First-principles data

| formula | symmetry | method | result |
|---|---|---|---|
| BaPrSn2S6 | Pmc21 | r2SCAN shifted to the HSE06 gap | refractive index n (λ → ∞) 2.69; ε_inf 7.25; n at 589 nm 2.96; Δn(λ → ∞) 0.042; birefringence Δn at 589 nm 0.021; direct absorption onset at α = 1 μm⁻¹ 1.70 eV |
| AlH2P3O10 | P2_1/c, No. 14 | r2SCAN shifted to the HSE06 gap | refractive index n (λ → ∞) 1.55; ε_inf 2.40; n at 589 nm 1.56; Δn(λ → ∞) 0.014; birefringence Δn at 589 nm 0.014; constringence 93 |
| LiAgAl2Te4 | I-4, No. 82 | r2SCAN+rVV10 shifted to the HSE06 gap | refractive index n (λ → ∞) 2.57; ε_inf 6.58; n at 589 nm 2.79; Δn(λ → ∞) 0.013; birefringence Δn at 589 nm 0.007; constringence 8.4 |
| Na2PmBiS4 | P2/m, No. 10 | r2SCAN shifted to the HSE06 gap | refractive index n (λ → ∞) 2.54; ε_inf 6.46; n at 589 nm 2.75; Δn(λ → ∞) 0.188; birefringence Δn at 589 nm 0.257; constringence 9.4 |
| TaOBr2Cl | C2/m, No. 12 | r2SCAN+rVV10 shifted to the HSE06 gap | refractive index n (λ → ∞) 2.15; ε_inf 4.64; n at 589 nm 2.27; Δn(λ → ∞) 0.152; birefringence Δn at 589 nm 0.188; constringence 13 |
| NaYb(CO3)2 | Pmc21 | r2SCAN shifted to the HSE06 gap | refractive index n (λ → ∞) 1.76; ε_inf 3.08; n at 589 nm 1.82; Δn(λ → ∞) 0.216; birefringence Δn at 589 nm 0.269; constringence 12 |
| Cs4HgSb2 | R-3m | r2SCAN+rVV10 shifted to the HSE06 gap | refractive index n (λ → ∞) 2.40; ε_inf 5.77; n at 589 nm 3.20; Δn(λ → ∞) 0.611; birefringence Δn at 589 nm 1.577; direct absorption onset at α = 1 μm⁻¹ 1.94 eV |
| ordered Ba0.2Ca0.8Te | C2/m, No. 12 | r2SCAN+rVV10 shifted to the HSE06 gap | refractive index n (λ → ∞) 2.42; ε_inf 5.85; n at 589 nm 2.61; Δn(λ → ∞) 0.006; birefringence Δn at 589 nm 0.010; direct absorption onset at α = 1 μm⁻¹ 3.06 eV |
| Cr2SnGeO8 | C2/m | r2SCAN+U shifted to the HSE06 gap | refractive index n (λ → ∞) 2.59; ε_inf 6.69; n at 589 nm 2.80; Δn(λ → ∞) 0.897; birefringence Δn at 589 nm 0.810; direct absorption onset at α = 1 μm⁻¹ 1.76 eV |
| ZnTiAs2O6 | Pm, No. 6 | r2SCAN shifted to the HSE06 gap | refractive index n (λ → ∞) 2.03; ε_inf 4.13; n at 589 nm 2.09; Δn(λ → ∞) 0.168; birefringence Δn at 589 nm 0.200; constringence 23 |
| Cs6HI3Cl2 | C2/m, No. 12 | r2SCAN+rVV10 shifted to the HSE06 gap | refractive index n (λ → ∞) 1.67; ε_inf 2.78; n at 589 nm 1.70; Δn(λ → ∞) 0.012; birefringence Δn at 589 nm 0.014; constringence 29 |
| C12H13NO3 | P2_1, No. 4 | r2SCAN+rVV10 shifted to the HSE06 gap | refractive index n (λ → ∞) 1.70; ε_inf 2.88; n at 589 nm 1.73; Δn(λ → ∞) 0.201; birefringence Δn at 589 nm 0.222; constringence 30 |
| C9H10O2 | P21 | r2SCAN+rVV10 shifted to the HSE06 gap | refractive index n (λ → ∞) 1.71; ε_inf 2.92; n at 589 nm 1.74; Δn(λ → ∞) 0.177; birefringence Δn at 589 nm 0.200; constringence 29 |
| LiSbS2 | R-3, No. 148 | r2SCAN shifted to the HSE06 gap | refractive index n (λ → ∞) 2.73; ε_inf 7.47; n at 589 nm 3.08; Δn(λ → ∞) 0.240; birefringence Δn at 589 nm 0.246; direct absorption onset at α = 1 μm⁻¹ 2.35 eV |
| CaGaF5 | P2_12_12_1, No. 19 | r2SCAN shifted to the HSE06 gap | refractive index n (λ → ∞) 1.45; ε_inf 2.10; n at 589 nm 1.46; Δn(λ → ∞) 0.001; birefringence Δn at 589 nm 0.001; constringence 100 |
| HgGaSBr | P3m1 | r2SCAN+rVV10 shifted to the HSE06 gap | refractive index n (λ → ∞) 2.49; ε_inf 6.19; n at 589 nm 2.84; Δn(λ → ∞) 0.034; birefringence Δn at 589 nm 0.145; direct absorption onset at α = 1 μm⁻¹ 2.26 eV |